HSE06 on r2SCAN geometries predicts that a Zn atom (bonded to 5 O at 1.97 to 2.20 Å) in a-InGaZnO (In:Ga:Zn = 5:1:6) (quenched structure 5, no defects) (remark: such values missed their lab check; a learned potential made the glass) has a C_Q(⁶⁷Zn) of 7.4 MHz.

PBEsol + transition-state theory with r2SCAN vibrations predicts that the Mo adatom on Si-terminated C11b MoSi2(112) (top atoms shifted to the lowest form found in the cut's own cell) (remark: the same calculation in r2SCAN missed its lab check on pure metals' adatoms; a lower path may exist; may depend on the cell's size; uses lower magnetic states in which it wasn't relaxed; this form of the face wouldn't be stable in equilibrium) has a log10 D_defect (cm²/s) at 300 °C, ⊥ [11-1] of -15.0.

DFT-r2SCAN predicts that an interstitial sodium atom neighboring an aluminum dopant on a silicon site in quartz (SiO2) (No. 154) (charge 0, atom: O with 1 Si at 1.59 Å, 1 Al at 1.76 Å and 1 Na at 2.16 Å, 1.8 Å from the defect) has an O Bader charge q (ground state) of -1.63 e and a defect-induced change in the Bader charge on oxygen of 0.00 e.

rev-vdW-DF2 gives NO adsorbed on the Mo(110) surface precovered with 2.9 × 10^14 (CH3)3CN/cm² (A = 1.75 nm²) (remark: this method missed its lab check on clean surfaces; the clean surface's cell may differ in width) a ΔE_ads relative to the clean surface (positive = weaker adsorption) of 0.02 eV.

DD-PBE0 on HSE06 geometries predicts that a sulfur dopant on an oxygen site in ordered Hf0.5Zr0.5O2 (No. 7) (polar orthorhombic phase, Hf and Zr in alternate (001) planes, charge +1, spin 1/2, on the O site with 2 Hf and 1 Zr at a mean 2.11 Å, about C1 symmetry, nucleus: Zr with 6 O at 2.03 to 2.35 Å and 1 S at 2.50 Å, 2.5 Å from the atom with the most spin) (remark: this charge is never the stable one) has a ⁹¹Zr quadrupole coupling constant C_Q of -37.2 MHz and a local spin population from Voronoi analysis of -0.006 electrons.

DFT-HSE06 gives a vacant oxygen site neighboring a lutetium dopant on a hafnium site in m-HfO2 (net charge 0, electron spin 1/2, host O site with 3 bonds to Hf averaging 2.08 Å, symmetry close to C1) a total spin population on the Hf atoms of 0.52 electrons, a total spin population on the Lu atoms of 0.15 electrons and a total spin population on the O atoms of 0.33 electrons.

DFT-HSE06 gives Sc on Ge's site in rutile GeO2 (P42/mnm) (in its lowest form at each charge) (remark: not checked against measurements) a lowest principal value of the defect elastic dipole, q = -1, Fermi energy at the valence-band maximum (expansion positive) of 8.2 eV, an intermediate principal component of the defect elastic dipole in charge state -1, Fermi energy at the valence-band maximum, positive for a defect that expands the host of 17.6 eV and a P_1 in the -1 charge state for E_F = E_v (elastic dipole principal values ordered P_1 ≥ P_2 ≥ P_3, positive for dilatation of the crystal) of 18.5 eV.

r2SCAN+rVV10 predicts that zinc blende Zn0.67Mg0.33O with Se on 4.17% of the anion sites (stress-free, one quasi-random Zn32Mg16O46Se2 cell) has an average AIM (Bader) charge of Zn of 1.24 e, an average AIM (Bader) charge of Mg of 1.73 e, an average AIM (Bader) charge of O of -1.42 e and an average AIM (Bader) charge of Se of -0.89 e.

DFT-r2SCAN gives Be-doped 4H-SiC (P6₃mc, 1.56% of Si sites substituted, 7.6×10²⁰ cm⁻³) (neutral dopants periodically arranged on hexagonal sites (4 C neighbors, symmetry 3m), undoped lattice constants from r2SCAN, SOC omitted) (remark: not checked against measurements; another form is close in energy, and other methods may prefer it; its carriers are neither clearly free nor bound; the valence band edge is ill-defined) an energy shift on doping of the lowest component of the split valence band maximum in the minority-spin channel of -0.162 eV, a minority-spin spectral weight carried by the lowest level arising from the splitting of the valence band maximum (VBM) of 50 %, a shift of the second-lowest minority-spin VBM-derived level upon doping of 0.338 eV and a 2nd-lowest E_v sublevel spectral weight (minority spin) of 49 %.

DD-r2SCAN + one-dimensional multiphonon theory with HSE06 coupling predicts that Bi on Ge's site next to C on Ge's site in diamond-cubic Ge (Fd-3m) (net spin 1 μB at charge 0 and 0 μB at charge -1) (remark: from an extrapolated curve; other routes probably dominate; such values missed their lab check badly, and real capture can be far faster) has a σ_p (direct multiphonon, 300 K, q = -1) of 2.8e-18 cm².

RPBE on r2SCAN geometries predicts that an interstitial manganese atom in cubic Mo3Si (No. 223) (remark: not checked against measurements) has a dissolution energy of Mn, referenced to bulk Mn of 4.80 eV.

PBE0-D3(BJ) on r2SCAN+rVV10 geometries predicts that the reaction Si-O + H2 → Si-H + H-O of one molecule with one Si-O bond in La2Si2O7 (amorphous) (attack on Si with 4 O ligands, at one bond of length 1.59 Å selected for a low TS, leaving O attached to 1 Si and 2 La at 94° and 114° relative to the bond) (remark: the same calculation in r2SCAN+rVV10 missed its lab check on reaction energies; a learned potential made the glass; other bonds change too; the search is unsure in glasses with a metal; the attacked bond doesn't fully break) has an energy of reaction from the separated gas molecule and glass, negative when energetically favored of 0.77 eV.

LAK on r2SCAN geometries gives an O atom (bonded to 2 In and 2 Zn; 2.78 Å from the defect) at an O vacancy holding one H (charge -1; as H on metal; the missing O was bonded to 2 In and 2 Zn; nearest metals In at 1.9 Å, Zn at 2.1 Å, Zn at 2.1 Å, In at 2.2 Å and Zn at 3.5 Å) in amorphous In-Zn-O with In:Zn = 1:2 (remark: such values missed their lab check; a learned potential made the glass; it may ionize in a larger cell; metals trap two of the electrons, and in HSE06 such forms are almost never as stable as charge +1) a ¹⁷O C_Q of 3.72 MHz.

DFT (LDA) gives 2D PbGeTe2 (SnS prototype), top Ge+Te, bottom Pb+Te (undistorted form, lattice and atoms fully relaxed) (remark: not checked against measurements) an energy measured from that of the polar phase of 35.59 meV per 4-atom cell.

DFT-r2SCAN gives the recoil ejection of O from the surface of fluorinated anatase TiO2(001), with 4.7 terminal F per nm² (kick along the outward normal to the O atom, which has 3 O-Ti bonds to the surface and lies 1.90 Å below the highest atom, 1.28 nm² cell at 0 K) (remark: not checked against measurements) a frozen-geometry removal energy E_rem of neutral O of 8.62 eV.

DFT-r2SCAN predicts that an interstitial hydrogen atom neighboring an yttrium dopant on an aluminum site in α-Al2O3 (No. 167) (lowest-energy configuration for each charge state) (remark: not checked against measurements) has a relaxation volume in charge state -1 with the Fermi level at the valence band maximum of 18.4 Å³, a relaxation volume of the defect with charge -1, electron chemical potential at the CBM of 10.5 Å³, a gradient of formation energy against tensile biaxial strain, (001) plane, charge -1, p-type limit (E_F at VBM) of -656 meV/% and a dE_f/dε (uniaxial stress ∥ [100], tensile ε > 0, q = -1, E_F = E_VBM) of -232 meV/%.

RPBE at r2SCAN's lattice predicts that a vacant oxygen site neighboring a fluorine dopant on an oxygen site in hafnon (HfSiO4) (charge state +3, C1 symmetry) has a smallest bond length r(F–Hf) at the defect centre of 2.087 Å.

DFT-HSE06 predicts that Ca on Ga's site next to Cd on Ga's site in wurtzite GaN (P63mc) (net spin 1 μB at charge -1 and 0 μB at charge -2, in a metastable form at charge -2) (remark: the pair isn't bound at some charges) has a configuration-coordinate difference ΔQ between the q = -1 and q = -2 equilibrium geometries of 2.02 amu^½ Å and a maximum atomic displacement between charge states -1 and -2 of 0.17 Å.

HSE06 ΔSCF on r2SCAN+rVV10 geometries gives a Ta atom (in a molecule with no bond to the surface; bonded to 4 N) of intact adsorbed Ta(NtBu)(NEt2)3 on β-Si3N4(0001) (6.0 NH2/nm², 6.0 NH/nm²) (surface concentration Γ = 0.67 nm⁻²) (remark: not checked against measurements; less sure for a transition metal in a compound) a core-level Ta 4f7/2 binding-energy shift (relative to Ta bonded to 4 N in gaseous Ta(NtBu)(NEt2)3) of -0.57 eV.

DFT-PBEsol predicts that the band of the umbrella of CH3 bonded to N (mixed with the antisymmetric deformation of CH3 bonded to Si; 2 modes per cell) at the reacting site after the step SiMe3(NMe2) → SiMe3* + NMe2* on bare β-Ga2O3(010) (1.4 nm² cell) (remark: not checked against measurements; the product may have lower forms) has an infrared intensity per cell for polarization perpendicular to the surface of 1.8 km/mol.

PBEsol on HSE06 geometries gives Mg on Si's site next to vanadium (V, which isn't a vacancy) on Si's site in 4H-SiC (P63mc) (4H polytype, charge +1, spin 1, on the hexagonal site of Si and the quasi-cubic site of Si, about Cs symmetry) a total spin population on the C atoms of 1.76 electrons, a total spin population on the Mg atoms of 0.08 electrons, a total spin population on the Si atoms of 0.15 electrons and a total spin population on the V atoms of 0.00 electrons.

RPBE on rescaled r2SCAN geometries gives an interstitial helium atom in hexagonal VSi2 (No. 180) (lowest-energy site, relative to He gas) (remark: not checked against measurements) a heat of solution without zero-point correction of 5.17 eV and a solution energy with zero-point vibrational energy (ZPVE) evaluated at the r2SCAN level of 5.30 eV.

harmonic transition-state theory on RPBE//rev-vdW-DF2 predicts that Co(PF3)4* → Co(PF3)3* + PF3* on Co/Si-terminated CoSi2(110) has a log10(k_f/s⁻¹) at 200 °C of 1.2, a log10(k_f/s⁻¹) at 300 °C of 2.9, a log10(k_f/s⁻¹) at 400 °C of 4.1 and a log10 of the reverse rate coefficient in s⁻¹ per surface site at 300 °C, for unit coverages of the reacting species of -18.7.

B2GP-PLYP-D3(BJ)//ωB97X-D3(BJ) predicts that the gas-phase ion-pair formation e⁻ + HfCl(NMe2)3 → HfCl(NMe2)2⁻ + NMe2⁺ (rearranged) + e⁻ (remark: not checked against measurements) has a thermochemical threshold at 0 K of 9.55 eV.

LAK on r2SCAN geometries gives a Ga atom (bonded to 4 O; 2.66 Å from the defect) at interstitial H (charge -1; as a hydroxyl; nearest metals Zn at 2.4 Å, Ga at 2.4 Å, Ga at 2.5 Å, Ga at 2.7 Å and In at 2.9 Å) in amorphous In-Ga-Zn oxide (In:Ga:Zn = 3:2:1) (remark: such values missed their lab check; a learned potential made the glass; metals trap two of the electrons, and in HSE06 such forms are almost never as stable as charge +1; includes a lasting rearrangement of the glass) a quadrupole interaction constant C_Q of the ⁷¹Ga nucleus of 19.8 MHz.

DFT-r2SCAN predicts that Nb on Zr's site next to interstitial H in monoclinic ZrO2 (P21/c) (charge +1, C1 symmetry, local vibrational mode: the highest of 2, mainly a stretch of O-H) has a H→D isotope shift of the defect's harmonic vibrational frequency of -948.6 cm⁻¹, a harmonic isotopic frequency ratio ω_H/ω_D (D substituted for the H atom of the defect) of 1.375 and a harmonic wavenumber shift Δν for ¹⁸O-for-¹⁶O substitution at one oxygen atom 0.98 Å from the defect's hydrogen of -11.0 cm⁻¹.

r2SCAN on PBEsol geometries predicts that a random distribution of In on the Cu sublattice of cubic Cu (No. 225) (5.8 for every 100 atomic sites of the perfect crystal) has a N(E_F) of 0.27 states/(eV atom).

DFT-HSE06 predicts that oxygen-vacancy–sulfur complex near the interface of an amorphous HfO2 film on amorphous InGaZnO4 (0.0 Å from interface 1 on the amorphous HfO2 side) (remark: one site in one model; shallow levels aren't counted; the defect moves or rebonds away from this site; includes a wider rearrangement of the stack; a more oxidized form may be more stable) has an equilibrium charge state for E_F = E_VBM of a-InGaZnO4 of 6 e and a q at E_F = E_CBM of amorphous InGaZnO4 of 0.00 e.

PBE0-D3(BJ)//ωB97X-D3(BJ) gives O + W(CH3)6 → OH + W(CH2)(CH3)5 (abstraction, gas phase) (remark: the same calculation in ωB97M-V missed its lab check on transition metals' reaction enthalpies; a species has a lower, rearranged form) a reaction enthalpy ΔH_r (298 K) of -31.7 kJ/mol.

r2SCAN+rVV10 gives a free-standing (101) film of 6 cation layers cut from anatase (I41/amd) TiO2 (2×1 cell, bare, doped with 1 Y for Ti and 1 interstitial H per 39 Å² cell, dopants in the second cation layer) (remark: not checked against measurements; the k-mesh can miss a band edge) an ionization potential (IP) at the face nearest the dopants of 7.45 eV, a far-side ionization potential (IP) of 7.68 eV, an electron affinity of the surface near the dopants of 4.81 eV, an electron affinity of the far surface of 5.04 eV and a calculated E_gap (counting any surface states) of 2.65 eV.

HSE06 on r2SCAN geometries predicts that an O atom (bonded to 1 In and 2 Ga; 3.97 Å from the defect) at an O vacancy (charge +2; the missing O was bonded to 1 Ga and 2 Zn; nearest metals Zn at 2.1 Å, Ga at 2.1 Å, Zn at 2.9 Å, In at 2.9 Å and Ga at 3.1 Å) in a-InGaZnO4 (cooling rate 3 K/ps) (remark: such values missed their lab check; a learned potential made the glass; includes a lasting rearrangement of the glass) has a ¹⁷O C_Q of 5.84 MHz.

transition-state theory with Eckart tunneling on r2SCAN-D4//ωB97X-D3(BJ) predicts that the gas-phase ligand exchange Ir(acac)(cod) + SiH(CH3)3 → IrH(cod) + Si(CH3)3(OC(CH3)(CHC(CH3)(O))) (acac: acetylacetonate, cod: 1,5-cyclooctadiene) (remark: not checked against measurements; one step's saddle wasn't found in DFT) has a decadic logarithm of the reaction rate constant in cm³ per molecule per second at 100 °C in the high-pressure limit of -30.2, a decadic logarithm of the reaction rate constant in cm³ per molecule per second at 200 °C in the high-pressure limit of -27.2, a decadic logarithm of the reaction rate constant in cm³ per molecule per second at 300 °C in the high-pressure limit of -25.3 and a decadic logarithm of the reaction rate constant in cm³ per molecule per second at 400 °C in the high-pressure limit of -23.8.